* Cs2UI4Br2 (space group I4/mmm, tetragonal): HSE06 (remark: doubtful: it includes the strain energy of another functional's geometry) energy of mixing from Cs2UBr6 and Cs2UI6 in the Fm-3m structure -115.8 meV/atom